DFT results

r2SCAN+rVV10 run on In0.59Zn0.27Ga0.14Ox glass (remark: a learned potential made the glass; this method failed its lab check; its conductivities tend to be low) finished: κAF at 600 K = 0.880 W/m-K
r2SCAN+rVV10 run on hafnium lanthanum aluminum zirconium oxynitride glass (La/(Hf+La+Al+Zr) = 0.31, Al/(Hf+La+Al+Zr) = 0.25, Zr/(Hf+La+Al+Zr) = 0.07, N/(N+O) = 0.22) (remark: a learned potential made the glass; this method failed its lab check; its conductivities tend to be low) finished: κAF at 100 K = 0.379 W/m-K, κAF at 150 K = 0.512 W/m-K, κAF at 200 K = 0.612 W/m-K, κAF at 250 K = 0.685 W/m-K, κAF at 400 K = 0.802 W/m-K, κAF at 500 K = 0.838 W/m-K
r2SCAN+rVV10 run on C-B-Si glass (35 at.% B and 8 at.% Si, balance C, ρ = 2.946 g/cm³) (remark: a learned potential made the glass; the glass is under strong stress; this method failed its lab check; its conductivities tend to be low) finished: κAF at 100 K = 0.465 W/m-K, κAF at 150 K = 0.848 W/m-K, κAF at 200 K = 1.21 W/m-K, κAF at 250 K = 1.51 W/m-K, κAF at 400 K = 2.10 W/m-K, κAF at 500 K = 2.31 W/m-K
r2SCAN+rVV10 run on amorphous Zr73Hf19Si8 oxide (remark: a learned potential made the glass; this method failed its lab check; its conductivities tend to be low) finished: κAF at 100 K = 0.456 W/m-K, κAF at 150 K = 0.649 W/m-K, κAF at 200 K = 0.787 W/m-K, κAF at 250 K = 0.884 W/m-K, κAF at 400 K = 1.04 W/m-K, κAF at 500 K = 1.08 W/m-K
r2SCAN+rVV10 run on In0.39Sn0.39Ga0.22Ox glass (remark: a learned potential made the glass; this method failed its lab check; its conductivities tend to be low) finished: κAF at 600 K = 0.918 W/m-K
r2SCAN+rVV10 run on Se0.39Ge0.29Sb0.19Si0.13 glass (remark: a learned potential made the glass; this method failed its lab check; its conductivities tend to be low) finished: κAF at 600 K = 0.167 W/m-K
r2SCAN+rVV10 run on Se0.59Ge0.23Sb0.18 glass (remark: a learned potential made the glass; this method failed its lab check; its conductivities tend to be low) finished: κAF at 100 K = 0.143 W/m-K, κAF at 150 K = 0.152 W/m-K, κAF at 200 K = 0.156 W/m-K, κAF at 250 K = 0.158 W/m-K, κAF at 400 K = 0.160 W/m-K, κAF at 500 K = 0.161 W/m-K
r2SCAN+rVV10 run on amorphous Zn67Ge25Ga8 oxide (remark: a learned potential made the glass; this method failed its lab check; its conductivities tend to be low) finished: κAF at 100 K = 0.437 W/m-K, κAF at 150 K = 0.551 W/m-K, κAF at 200 K = 0.622 W/m-K, κAF at 250 K = 0.670 W/m-K, κAF at 400 K = 0.743 W/m-K, κAF at 500 K = 0.766 W/m-K
r2SCAN+rVV10 run on Al0.42Y0.33Hf0.25O1.63 glass (remark: a learned potential made the glass; this method failed its lab check; its conductivities tend to be low) finished: κAF at 600 K = 1.06 W/m-K
r2SCAN+rVV10 run on silicon calcium oxynitride glass (Ca/(Si+Ca) = 0.34, N/(N+O) = 0.19) (remark: a learned potential made the glass; this method failed its lab check; its conductivities tend to be low) finished: κAF at 100 K = 0.446 W/m-K, κAF at 150 K = 0.621 W/m-K, κAF at 200 K = 0.738 W/m-K, κAF at 250 K = 0.820 W/m-K, κAF at 400 K = 0.961 W/m-K, κAF at 500 K = 1.01 W/m-K
r2SCAN+rVV10 run on Si0.52Al0.28B0.2O1.76 glass (remark: a learned potential made the glass; this method failed its lab check; its conductivities tend to be low) finished: κAF at 100 K = 0.424 W/m-K, κAF at 150 K = 0.593 W/m-K, κAF at 200 K = 0.715 W/m-K, κAF at 250 K = 0.804 W/m-K, κAF at 400 K = 0.964 W/m-K, κAF at 500 K = 1.02 W/m-K
r2SCAN+rVV10 run on Al0.8Mg0.14Sr0.06O1.4 glass (remark: a learned potential made the glass; this method failed its lab check; its conductivities tend to be low) finished: κAF at 100 K = 0.539 W/m-K, κAF at 150 K = 0.843 W/m-K, κAF at 200 K = 1.07 W/m-K, κAF at 250 K = 1.24 W/m-K, κAF at 400 K = 1.52 W/m-K, κAF at 500 K = 1.61 W/m-K
r2SCAN+rVV10 run on Ge0.39Sb0.28Se0.2Te0.13 glass (remark: a learned potential made the glass; this method failed its lab check; its conductivities tend to be low) finished: κAF at 100 K = 0.152 W/m-K, κAF at 150 K = 0.160 W/m-K, κAF at 200 K = 0.163 W/m-K, κAF at 250 K = 0.164 W/m-K, κAF at 400 K = 0.166 W/m-K, κAF at 500 K = 0.167 W/m-K
r2SCAN+rVV10 run on amorphous Si71Li29 oxide (remark: a learned potential made the glass; this method failed its lab check; its conductivities tend to be low) finished: κAF at 100 K = 0.476 W/m-K, κAF at 150 K = 0.678 W/m-K, κAF at 200 K = 0.822 W/m-K, κAF at 250 K = 0.926 W/m-K, κAF at 400 K = 1.11 W/m-K, κAF at 500 K = 1.17 W/m-K
r2SCAN+rVV10 run on Se0.81Ag0.19 glass (remark: a learned potential made the glass; this method failed its lab check; its conductivities tend to be low) finished: κAF at 100 K = 0.162 W/m-K, κAF at 150 K = 0.170 W/m-K, κAF at 200 K = 0.173 W/m-K, κAF at 250 K = 0.174 W/m-K, κAF at 400 K = 0.176 W/m-K, κAF at 500 K = 0.177 W/m-K
r2SCAN+rVV10 run on Se0.38Sb0.22Ge0.21As0.19 glass (remark: a learned potential made the glass; this method failed its lab check; its conductivities tend to be low) finished: κAF at 600 K = 0.162 W/m-K
r2SCAN+rVV10 run on amorphous Ga28Sb12Se60 (remark: a learned potential made the glass; this method failed its lab check; its conductivities tend to be low) finished: κAF at 600 K = 0.194 W/m-K
r2SCAN+rVV10 run on La0.71Zr0.29O1.65 glass (remark: a learned potential made the glass; this method failed its lab check; its conductivities tend to be low) finished: κAF at 600 K = 0.844 W/m-K
r2SCAN+rVV10 run on amorphous Ge30As25Se45 (remark: a learned potential made the glass; this method failed its lab check; its conductivities tend to be low) finished: κAF at 600 K = 0.170 W/m-K
r2SCAN+rVV10 run on Hf0.7Si0.3O2 glass (remark: a learned potential made the glass; this method failed its lab check; its conductivities tend to be low) finished: κAF at 600 K = 0.820 W/m-K
r2SCAN+rVV10 run on Te0.86Sb0.14 glass (remark: a learned potential made the glass; this method failed its lab check; its conductivities tend to be low) finished: κAF at 100 K = 0.141 W/m-K, κAF at 150 K = 0.146 W/m-K, κAF at 200 K = 0.148 W/m-K, κAF at 250 K = 0.149 W/m-K, κAF at 400 K = 0.150 W/m-K, κAF at 500 K = 0.150 W/m-K
r2SCAN+rVV10 run on hafnium lutetium oxynitride glass (Lu/(Hf+Lu) = 0.16, N/(N+O) = 0.5) (remark: a learned potential made the glass; this method failed its lab check; its conductivities tend to be low) finished: κAF at 600 K = 0.962 W/m-K
r2SCAN+rVV10 run on silicon-boron-carbon-hydrogen glass (35 at.% Si, 11 at.% B, 46 at.% C and 8 at.% H, ρ = 2.698 g/cm³) (remark: a learned potential made the glass; this method failed its lab check; its conductivities tend to be low) finished: κAF at 600 K = 1.67 W/m-K
r2SCAN+rVV10 run on Ta0.64Hf0.36O2.32 glass (remark: a learned potential made the glass; this method failed its lab check; its conductivities tend to be low) finished: κAF at 100 K = 0.353 W/m-K, κAF at 150 K = 0.470 W/m-K, κAF at 200 K = 0.556 W/m-K, κAF at 250 K = 0.620 W/m-K, κAF at 400 K = 0.731 W/m-K, κAF at 500 K = 0.768 W/m-K
r2SCAN+rVV10 run on Se0.5Te0.36Ge0.14 glass (remark: a learned potential made the glass; this method failed its lab check; its conductivities tend to be low) finished: κAF at 600 K = 0.128 W/m-K
r2SCAN+rVV10 run on hafnium magnesium strontium oxynitride glass (Mg/(Hf+Mg+Sr) = 0.12, Sr/(Hf+Mg+Sr) = 0.08, N/(N+O) = 0.06) (remark: a learned potential made the glass; this method failed its lab check; its conductivities tend to be low) finished: κAF at 100 K = 0.401 W/m-K, κAF at 150 K = 0.549 W/m-K, κAF at 200 K = 0.663 W/m-K, κAF at 250 K = 0.745 W/m-K, κAF at 400 K = 0.878 W/m-K, κAF at 500 K = 0.918 W/m-K
r2SCAN+rVV10 run on Zn0.65In0.3Ga0.05Ox glass (remark: a learned potential made the glass; this method failed its lab check; its conductivities tend to be low) finished: κAF at 100 K = 0.467 W/m-K, κAF at 150 K = 0.596 W/m-K, κAF at 200 K = 0.681 W/m-K, κAF at 250 K = 0.739 W/m-K, κAF at 400 K = 0.824 W/m-K, κAF at 500 K = 0.848 W/m-K
r2SCAN+rVV10 run on Zn0.8Ga0.2O1.1 glass (remark: a learned potential made the glass; this method failed its lab check; its conductivities tend to be low) finished: κAF at 100 K = 0.474 W/m-K, κAF at 150 K = 0.594 W/m-K, κAF at 200 K = 0.672 W/m-K, κAF at 250 K = 0.724 W/m-K, κAF at 400 K = 0.802 W/m-K, κAF at 500 K = 0.825 W/m-K
r2SCAN+rVV10 run on amorphous Hf31Ti27Zr27Y15 oxide (remark: a learned potential made the glass; this method failed its lab check; its conductivities tend to be low) finished: κAF at 600 K = 1.12 W/m-K
r2SCAN+rVV10 run on Se0.55As0.28Ge0.17 glass (remark: a learned potential made the glass; this method failed its lab check; its conductivities tend to be low) finished: κAF at 600 K = 0.146 W/m-K
r2SCAN+rVV10 run on Ti0.5La0.26Si0.24O1.87 glass (remark: a learned potential made the glass; this method failed its lab check; its conductivities tend to be low) finished: κAF at 600 K = 0.990 W/m-K
r2SCAN+rVV10 run on lanthanum hafnium oxynitride glass (Hf/(La+Hf) = 0.46, N/(N+O) = 0.33) (remark: a learned potential made the glass; this method failed its lab check; its conductivities tend to be low) finished: κAF at 600 K = 0.813 W/m-K